Simulation summary

r²SCAN run on Cu [No. 225], pair of substitutional Ta and P atoms on the Cu sublattice, 108-site cell, d_pair = 2.52 Å, site-to-site distance 2.53 Å, 4 host neighbors in common (remark: this method missed its lab check on indium's pairs in Cu and Ag) finished: binding energy (positive for attraction) = 0.324 eV
r²SCAN on HSE06 geometries run on gallium phosphide GaP, Mn_Ga defect, charge 0, spin 2, about C3v symmetry, nucleus: Ga with 4 P at 2.36 to 2.37 Å, 3.82 Å from the atom with the most spin, mean of 3 alike finished: local spin population from Voronoi analysis = 0.004 electrons
GGA-PBEsol run on amorphous InGaZnO4 surface carrying 6.9 × 10¹⁴ OH/cm², band of the W-O stretch of OH bonded to Ga and W (one mode per cell) at the reacting site after the step O-WF5* + H2O → O-WF4(OH)* + HF (earlier: WF6 binds at O-H and loses F as HF), 1.2 nm² supercell (remark: one small patch, and a learned potential made the glass; the product may have lower forms) finished: mean bond length ⟨r⟩ of the stretching bonds = 2.091 angstrom
HSE06 on r²SCAN geometries run on amorphous In-Zn mixed oxide with a molar In-to-Zn ratio of 2:1, In atom (bonded to 6 O; 2.71 Å from the defect) at two interstitial H from a split H2 (charge 0; as one H on metal and a hydroxyl; the metals nearest to either H are Zn at 1.6 Å, Zn at 2.4 Å, In at 2.5 Å, Zn at 2.6 Å and In at 2.7 Å) (remark: such values missed their lab check, which had only other elements; a learned potential made the glass) finished: ¹¹⁵In nuclear quadrupole coupling constant (C_Q) = -214 MHz
r²SCAN run on cubic O3Sc2, Mg_Sc-Zr_Sc complex, charge state 0, on the Sc site with 6 O neighbors at 2.12 Å and the Sc site with 6 O neighbors at 2.08–2.16 Å (remark: such values missed their lab check) finished: initial-state O 1s ΔBE referenced to the defect-free host (1 atom, distance to defect center 1.4 Å, algebraic minimum over 2 nonequivalent sites at that distance) = 0.01 eV, O 1s BE(defective) − BE(pristine), initial state only, single atom, higher-valued of 2 kinds of site at 1.4 Å from the defect centre = 0.12 eV, O 1s binding energy shift relative to defect-free bulk in the initial-state approximation (single atom 2.5 Å from the defect centre) = -0.33 eV, initial-state O 1s core-level shift (CLS, binding-energy scale) from the perfect lattice for one atom in the shell 2.8 Å from the defect center, ranked 3rd of the shell's 3 site classes by decreasing value = -0.34 eV, initial-state O 1s core-level binding energy shift relative to the pristine crystal for an atom 2.8 Å from the defect center (2nd highest value among 3 inequivalent site types at that distance) = 0.28 eV, initial-state O 1s core-level binding-energy shift relative to the perfect crystal (single atom 2.8 Å from the defect center, highest value among 3 inequivalent sites at that distance) = 0.34 eV
rev-vdW-DF2 run on hydroxylated (101) face of α-cristobalite SiO2 with 4.9 OH nm⁻² present as single silanols, band of the bend of CH bonded to two C and Hf (mixed with the C-C stretch of CH bonded to two C and Hf; the highest in wavenumber of 5 such; 2 modes per cell) at the reacting site before the step O-Hf(C5H5)(OH)2* + H2O → O-Hf(OH)3* + CpH (earlier: HfCp(NMe2)3 binds at O-H and loses NMe2 as HNMe2, then H2O replaces the grafted group's NMe2 with OH, releasing HNMe2 (twice)), 1.6 nm² supercell (remark: not checked against measurements) finished: per-cell infrared absorption intensity for light polarized normal to the surface = 1.0 km/mol
HSE run on In vacancy near the Al2O3/As-terminated In0.5Ga0.5As(001) interface, 5.4 Å from interface 2 on the In0.5Ga0.5As side, lower As-terminated In0.5Ga0.5As (001) abutting Al2O3, 4×As coordination (remark: one site in one model; this method missed its lab check) finished: U_eff = E(q+1) + E(q−1) − 2E(q) at q = -1 = 1.00 eV, U_eff = E(q+1) + E(q−1) − 2E(q) at q = -2 = -0.35 eV
HSE06 on r²SCAN geometries run on amorphous Ga-Zn mixed oxide with a molar Ga-to-Zn ratio of 2:1, Ga atom (bonded to 5 O; 3.81 Å from the defect) at interstitial H (charge -1; as a hydroxyl; nearest metals Ga at 2.5 Å, Zn at 2.5 Å, Ga at 2.5 Å, Ga at 2.7 Å and Ga at 2.8 Å) (remark: such values missed their lab check; a learned potential made the glass; metals trap two of the electrons; the sign means little, as η is near 1) finished: C_Q(⁷¹Ga) = -18.7 MHz
RPBE//rev-vdW-DF2 run on dissociation of adsorbed SiFCH3 into adsorbed SiCH3 and F on Ni/Si-terminated NiSi(010) (b < a < c setting) (remark: not checked against measurements) finished: reaction energy with each species adsorbed separately = -0.37 eV
transition-state theory with Eckart tunneling on ωB97M-V//ωB97X-D3(BJ) run on gas-phase reaction Mo(N(CH3)2)4 + cyclo[NHSiH2NHSiH2] → Mo(NHSiH2NHSiH2N(CH3)2)(N(CH3)2)3, second reactant: a molecular model of a silazane ring of two Si; surface modeled: silicon nitride (remark: not checked against measurements; a structure keeps a stray imaginary mode; part of the path wasn't followed, so the barrier may be higher; one step's saddle wasn't found in DFT; overstated, as the saddle lies below the reactants) finished: log10 of the fraction of collisions leading to reaction at 100 °C (high-pressure limit) = -6.4, log10 of the fraction of collisions leading to reaction at 200 °C (high-pressure limit) = -6.3, log10 of the fraction of collisions leading to reaction at 300 °C (high-pressure limit) = -6.3, log10 of the fraction of collisions leading to reaction at 400 °C (high-pressure limit) = -6.2
r²SCAN run on vanadium silicide VSi2 [No. 180], C40, [01-10](0001) shear, all other σ_ij = 0 finished: Cauchy shear stress τ under 21% shear deformation = 24.6 GPa, Cauchy shear stress τ under 22.8% shear deformation = 24.1 GPa, Cauchy shear stress τ under 24.5% shear deformation = 20.4 GPa
r²SCAN+rVV10 run on GeSe2 glass, one CO2 molecule, site of lowest insertion energy in one supercell, nearest atom of the unperturbed glass 2.96 Å from its center, tightest contact O–Se 3.05 Å, thermal motion neglected (remark: a learned potential made the glass) finished: 7th highest harmonic frequency of the guest (host atoms fixed) = 60 cm-1, 8th highest harmonic frequency of the guest (host atoms fixed) = 60 cm-1, 9th highest harmonic frequency of the guest (host atoms fixed) = 40 cm-1
rev-vdW-DF2 run on (110) face of bare tantalum, ordered monolayer of the thiol C11H24OS (R-SH → RS* + ½ H2, R = 11-hydroxyundecyl) (remark: this kind of calculation missed its lab check) finished: grafting density giving the lowest per-molecule energy (of 3.72, 4.35 and 5.21) = 3.72 molecules/nm²
r²SCAN+rVV10//rev-vdW-DF2 run on Al(C2H5)F* on Al-terminated D0₂₃ (tI16) ZrAl3(110) (remark: the same calculation in rev-vdW-DF2 missed its lab check) finished: reaction energy to form it from solid aluminum and gaseous CH4, HF and H2 = -1.16 eV
HISS run on C replacing O, with added H, close to the interface of the a-SiO2/a-InGaZnO4 heterostructure, model no. 2, at a depth of 6.6 Å in amorphous InGaZnO4 from interface 1 (remark: one site in one model; includes a wider rearrangement of the stack; an unsure charge correction; the defect moves or rebonds away from this site; its depth differs with its charge; not checked against measurements) finished: E_bind of H (isolated-atom reference, positive = stable against loss of the atom), same charge +4 with and without the atom = 2.93 eV
r²SCAN+rVV10 run on N-substituted o-ZrO2 (Pca2₁, polar) with N on 3.12% of anion sites and compensating vacancies on 1.56% of O sites, pseudomorphic to the polar phase's (111) plane biaxially strained by 0%, adopting its own minimum-energy orientation, Zr32O61N2 cell finished: volume per cation = 34.04 Å^3, half the trace of the in-plane stress tensor (tensile positive) = 0.2 GPa